DFT results

[HSE06 hybrid DFT] MgZrN2 [I41/amd, #141]: minimum vertical separation between the two lowest conduction bands near the CBM (HSE06, up to 5 eV) = 2.11 eV
[r2SCAN meta-GGA] Sc4S3 [Cmmm]: volume per atom = 19.2 A^3/atom
[RPA, on RPBE's structures] Ni7SnP2 [I4/mmm, #139], (001) slab, sites: 1: C adsorption energy (RPA) = 1.40 eV, O adsorption energy (RPA) = -0.02 eV, adsorption energy difference (C minus O) in the random phase approximation = 1.43 eV
[r2SCAN meta-GGA] Fe3Rh3Sn2 [Pmmm, #47]: magnetic moment per atom = 0.00 μB per atom
[HSE06 hybrid DFT] Tb(CN2)F [Cmcm, #63]: volume per atom = 11.9 A^3/atom
[r2SCAN meta-GGA] Ni2ZrGe [P21/c]: magnetic moment per atom = 0.00 μB per atom
[r2SCAN meta-GGA] YZr2N3 [I4/mmm, #139], Ga at an interstitial site (Ga_i): change in the cell's net magnetic moment due to a single gallium interstitial = 0.00 μ_B
[r2SCAN+rVV10] Nd2Ti2O5Se2 [I4/mmm, #139]: formation energy per atom = -3.11 eV atom⁻¹
[r2SCAN meta-GGA] Ni3Ga2TiO8 [R-3m, #166]: calculated min. direct gap = 1.50 eV
[r2SCAN meta-GGA] W8Cr [I4/mmm, #139]: shear modulus = 156 GPa, Young's modulus = 401 GPa
[HSE06+D3] Ag2HgGeSe3S [Cm, #8]: volume per atom = 24.5 A^3/atom
[r2SCAN meta-GGA] Cu3Ga [P63/mmc, #194]: volume per atom = 12.2 A^3/atom